{"formula": "lanarkite-type dilead molybdate", "case": "-1% strain applied along the [010] axis", "xc": "r²SCAN", "longest center-to-vertex distance in the O coordination polyhedron [angstrom]": 2.312, "strain averaged over the two transverse directions [%]": 0.286}